Formula & Space group & System & Theory & Result \\
\hline
AgV$_{3}$ & Pm$\bar{3}$n & - & HSE06 & average DOS within approximately ±0.2 eV of the Fermi level 0.589 states/eV per atom; spin polarization near the Fermi level 30.90 %; highest spin magnetic moment among all atomic sites 0.701 μB \\
GaPtLi & P6$_{3}$/mmc & on the lattice of ZrPtGa & optB88-vdW & average DOS within approximately ±0.2 eV of the Fermi level 0.347 states/eV per atom \\
Ga4In & C2/m & - & GGA-PBEsol & average DOS within approximately ±0.2 eV of the Fermi level 0.345 states/eV per atom; orientationally averaged unscreened plasma frequency 7.307 eV; product of resistivity and electron mean free path, averaged over directions 10.67 10⁻¹⁶ Ω m² \\
VP2 & C2/m & - & HSE06 & average DOS within approximately ±0.2 eV of the Fermi level 0.064 states/eV per atom \\
Ni$_{3}$MgS$_{4}$ & P$\bar{4}$3m & +3% shear strain between [001] and [110] & LDA & average DOS within approximately ±0.2 eV of the Fermi level 0.820 states/eV per atom; energy relative to the unstrained structure 1.123 meV atom⁻¹; shear stress 0.742 GPa \\
Cu$_{3}$GeN & Pm$\bar{3}$m & - & WC & average DOS within approximately ±0.2 eV of the Fermi level 0.431 states/eV per atom \\
Sr2Ni3P4 & P-4m2 & on the lattice of Ca2Ni3P4 & LDA & average DOS within approximately ±0.2 eV of the Fermi level 0.430 states/eV per atom \\
Sn$_{2}$GeSi & P3m1 & +1.5% biaxial strain in the (11-20) plane & GGA-PBEsol & average DOS within approximately ±0.2 eV of the Fermi level 0.276 states/eV per atom; average v$_{F}$ 4.754 10⁵ m/s; energy relative to the unstrained structure 3.486 meV atom⁻¹; average in-plane normal stress (+ tensile, − compressive) 1.400 GPa \\